First-principles data

Calculations on Zr2N2S in P-3m1, no. 164 with the study of doping limits (r2SCAN+rVV10, against HSE06's band edges) yield a Fermi-level limit for hole doping, measured upward from the top of the valence band of 0.10 eV and an n-type pinning energy below the CBM of -1.34 eV.